compound, method, remark, migration barrier of the pair of substitutional Li and a vacancy on Rh sites [eV], migration barrier of the Li interstitial or interstitialcy [eV]
lithium diffusion in bulk face-centered cubic rhodium, PBEsol, the same calculation in r2SCAN missed its lab check, 1.75, 1.69